Computed values

Within PBEsol on r2SCAN+rVV10 geometries, a substrate-free (2̄01) film of beta-Ga₂O₃ (C2/m) made up of 6 cationic layers (6 H₂O adsorbed per side per 45 Å², (2×1) surface unit cell, indices of the 12.2 × 3.0 × 5.8 Å bulk cell) (remark: not checked against measurements) is found to have an energy relative to the bulk β (C2/m) phase and free H2O at 0 K of -295.6 meV per cation.
Within r2SCAN with HSE06 band edges, Ga on Hf's site in HfSiO4 in I41/amd (in the growth that favours it most, with chemical potentials relative to the elements of -3.57 eV for Ga and -9.45 eV for Hf) (remark: not checked against measurements) is found to have a formation energy with Fermi level at valence band top (charge +1) of 3.12 eV, a formation energy with Fermi level at valence band top (charge -1) of 4.57 eV, a formation energy with Fermi level at valence band top (charge -2) of 10.77 eV, a formation energy with Fermi level at valence band top (charge -3) of 17.05 eV and a formation energy with Fermi level in mid gap of 0.94 eV.
the reaction Mo(N(CH3)2)* → Mo* + N(CH3)2* on Mo(110) precovered with 10.7 O per nm² (in-plane cell area 1.12 nm²) was studied in rev-vdW-DF2 (remark: this method missed its lab check on clean surfaces' barriers; the layer rearranges into a higher form than its reference, and a lower one may exist; the layer has a lower arrangement that the search missed; the barrier may be too high, as the path starts above the reactants' lowest state), where its activation barrier from the adsorbed reactant equals 1.50 eV.
Within r2SCAN ΔSCF on HSE06 geometries, an O atom (bonded to 4 Zn at 1.91 to 2.10 Å; 6.5 Å into the amorphous InGaZn4O7 from the interface) in a stack of a-Al₂O₃/a-InGaZn₄O₇ stack (remark: atoms' shifts narrowly missed their lab check; one small model of the interface) is found to have a core-level O 1s binding-energy shift (relative to the mean line inside the amorphous InGaZn4O7) of 0.15 eV.
[Ge(C₂H₃O₂)(OH)₄]- in aqueous media (trigonal bipyramidal, singlet, ligand bound by 1 carboxyl O; ligand, in any protonation state: acetate) was studied in ωB97M-V/SMD//B3LYP-D4 with no outer waters, where its Wiberg bond order from Ge to the ligand's carboxyl O equals 0.33, its lowest Wiberg bond order from Ge to hydroxide equals 0.65 and its highest Wiberg bond order from Ge to hydroxide equals 0.76.
Within PBEsol on HSE06 geometries, the carbon-platinum pair (Cᵢ–Pt_Si) in elemental silicon (charge +1, spin 1/2, about Cs symmetry, nucleus: Si with 1 C at 1.84 Å, 3 Si at 2.33 to 2.44 Å and 1 Pt at 2.68 Å, 1.84 Å from the atom with the most spin) (remark: the isotropic part lacks core polarization) is found to have an isotropic ²⁹Si hyperfine coupling a of 14.2 MHz and an axial ²⁹Si hyperfine coupling b (A∥ = a + 2b) of 0.79 MHz.
the gas-phase electron–WSCl₂ collision process yielding the WSCl⁺ fragment ion, a neutral Cl atom and 2 free electrons was studied in r2SCAN-D4//ωB97X-D3(BJ) (remark: not checked against measurements; a ground state's spin is unsure), where its thermochemical threshold energy at 0 K equals 12.84 eV.
a 180° domain wall on (213̄0) in wurtzite-type GaN containing a N vacancy (kinked IDB*, kink spacing 2½ cells, migrating by kink motion, charge state +1, one defect per 87 Å² of wall) was studied in r2SCAN on r2SCAN+rVV10 geometries (remark: not checked against measurements; uncorrected for its images' field, which can attract the wall), where its binding energy to the wall (positive if they attract) equals 0.302 eV and its size of its energy difference between the two domains equals 0.000 eV.
Within HSE06 on r2SCAN geometries, an O atom (bonded to 2 In, 1 Ga and 1 Zn at 1.90 to 2.31 Å) in amorphous InGaZnO4 of low density (4.75 g/cm³) (defect-free, quenched sample 4) (remark: such values missed their lab check; a learned potential made the glass) is found to have a quadrupole coupling C_Q of ¹⁷O of 3.08 MHz.
Within r2SCAN+rVV10, EtNH2 adsorbed on α-quartz SiO2(0001) with 9.7 geminal silanols per nm² (molecular adsorbate, areal density 0.70 nm⁻²) is found to have a net Bader charge on the adsorbate of 0.12 e and a vacuum level shift on adsorption of -0.63 eV.
a free-standing wurtzite (P6_3mc) AlN(101̄0) slab with 6 cation layers (2 adsorbed H₂O per face in a 2×1 cell (31 Å²)) was studied in one-shot HSE06 on r2SCAN+rVV10 orbitals and geometries (remark: not checked against measurements), where its energy relative to the bulk wurtzite (P63mc) phase and free H2O at 0 K equals -136.9 meV per cation.
Within ωB97M-V//ωB97X-D3(BJ), the reaction TeO₂(OH)(g) + e⁻ → TeO₂⁻(g) + OH(g) (remark: not checked against measurements) is found to have a thermochemical threshold energy at 0 K of -0.64 eV.
Within r2SCAN, B at the Σ5 [001] symmetric tilt grain boundary with (310) boundary plane in fcc Cu (segregant areal density 1.24 nm^-2) (remark: this method missed its lab check) is found to have a segregation energy from its most stable site in bulk Cu (negative if bound) (most stable site) of -1.65 eV.
an isolated pair of neutral Tc and Hg atoms (lowest electronic state found, head-on collision, by centre-of-mass energy) was studied in scalar-relativistic CCSD(T) (remark: not checked against measurements), where its distance of closest approach (at 1 eV) equals 2.364 Å, its distance of closest approach (at 3 eV) equals 2.126 Å, its distance of closest approach (at 10 eV) equals 1.836 Å, its distance of closest approach (at 30 eV) equals 1.549 Å and its distance of closest approach (at 100 eV) equals 1.235 Å.
Within HSE06-D3(BJ)//r2SCAN+rVV10, bis(cyclopentadienyl)dimethylhafnium adsorbed on a-WO₃ with 4.1 OH/nm² (W native oxide model) (A = 1.46 nm² per cell) (remark: not checked against measurements; one patch of a glass that a learned potential made) is found to have a molecular adsorption energy (negative if bound) of -0.87 eV.
Within PBE0-D3(BJ)//ωB97X-D3(BJ), gaseous AlCl3 (name: aluminium trichloride) (remark: not checked against measurements) is found to have a vertical electron affinity of 0.20 eV, an adiabatic electron affinity of 1.45 eV and an anion vertical detachment energy of 2.67 eV.
Within PBE0-D3(BJ) on r2SCAN+rVV10 geometries, the reaction Si-N + NH3 → Si-NH2 + H-N of one molecule with one Si-N bond in a-SiN:H with 20 at.% H (Si₄₄N₆₂H₂₆ model) (attack at the Si of one SiN4 unit, 1.71 Å bond taken as typical, leaving N shared by 3 Si at 111° and 131° to this bond) (remark: barely checked against measurements; the glass is a bond-switching model; probably about 0.2 eV too low, to judge by coupled cluster on molecules; the attacked bond doesn't fully break) is found to have a transition-state energy (relative to the free gas and the empty glass) of 3.18 eV and an activation barrier (from the molecule's lowest state beside the bond) of 2.29 eV.
the gas-phase dissociative electron attachment e⁻ + InMe2(SMe) → InMe2⁻ + SMe was studied in CCSD(T)//ωB97X-D3(BJ) (remark: not checked against measurements), where its thermochemical threshold energy at 0 K equals 1.85 eV.
The band of the bend of GeH bonded to two Ge (the higher in wavenumber of 2 such; one mode per cell) at the reacting site after the step GeH3* → GeH* + H2(g) (at the two atoms of one dimer (Ge-GeH3 and Ge-H)) on Ge(001)-2×1 with adsorbed H on all spectator sites (in-plane cell area of 2.6 nm²) was studied in r2SCAN+rVV10 (remark: the product may have lower forms), where its harmonic wavenumber equals 625 cm-1 and its harmonic wavenumber with D in place of H equals 445 cm-1.
Er/Ta co-substituted anatase TiO₂ with 1 Er and 1 Ta on the Ti sublattice per 8 f.u. (most stable configuration found, fully relaxed cell, P1 symmetry, ideal anatase axes with a ≤ b) was studied in LDA (remark: the same calculation in PBEsol on the r2SCAN+rVV10 structure missed its lab check), where its optical permittivity along a equals 6.24, its optical permittivity along b equals 6.11 and its optical permittivity along c equals 5.51.
the product complex of the gas-phase ligand exchange In(CH3)3 + Al(C2H5)3 → In(C2H5)(CH3)2 + Al(C2H5)2(CH3) (singlet) was studied in ωB97X-D3(BJ), where its In-C distance (bond that the reaction breaks) equals 4.26 Å, its In-C Mayer bond order (bond that the reaction breaks) equals 0.00, its Al-C distance (bond that the reaction breaks) equals 3.88 Å, its Al-C Mayer bond order (bond that the reaction breaks) equals 0.00, its In-C distance (bond that the reaction forms) equals 2.15 Å and its In-C Mayer bond order (bond that the reaction forms) equals 1.03.
Within ωB97M-V//ωB97X-D3(BJ), gaseous Mo(PF3)5 (name: pentakis(trifluorophosphine)molybdenum) is found to have a root-mean-square radius of the extra electron's orbital in the relaxed anion of 2.0 Å.
the reaction InF₃(CO)(g) + e⁻ → InF₃⁻(g) + CO(g) was studied in ωB97M-V//ωB97X-D3(BJ) (remark: not checked against measurements), where its thermochemical threshold energy at 0 K equals -2.01 eV.
the reaction RuCl2(CO)2* → RuCl2(CO)* + CO* on Ru(0001) precovered with 9.8 O per nm² (1.02 nm² cell) was studied in optB88-vdW//rev-vdW-DF2 (remark: this method puts whole depositions too far uphill; the layer rearranges into a higher form than its reference, and a lower one may exist), where its reaction energy (each species adsorbed separately) equals -0.19 eV.